r²SCAN+rVV10 predicts that perovskite-structured CaGeO3 (stress-free, space group Pnma, pseudocubic axes a ≤ b ≤ c) (remark: not checked against measurements) has a ⟨B–X–B⟩ angle (B = octahedral cation, X = bridging anion) of 157.1 ° and a maximum lattice angle deviation from 90° of 0.3 °.

DFT (PBEsol) predicts that perovskite-structured LaScO3 (stress-free, space group Pnma, pseudocubic axes a ≤ b ≤ c) (remark: not checked against measurements) has a ⟨B–X–B⟩ angle (B = octahedral cation, X = bridging anion) of 148.0 ° and a maximum lattice angle deviation from 90° of 1.3 °.

DFT-LDA predicts that perovskite-structured PrAlO3 (stress-free, space group R-3c, pseudocubic axes a ≤ b ≤ c) (remark: not checked against measurements) has a ⟨B–X–B⟩ angle (B = octahedral cation, X = bridging anion) of 165.8 ° and a maximum lattice angle deviation from 90° of 0.4 °.

DFT-LDA gives perovskite-structured NdScO3 (stress-free, space group Pnma, pseudocubic axes a ≤ b ≤ c) (remark: not checked against measurements) a ⟨B–X–B⟩ angle (B = octahedral cation, X = bridging anion) of 145.5 ° and a maximum lattice angle deviation from 90° of 2.3 °.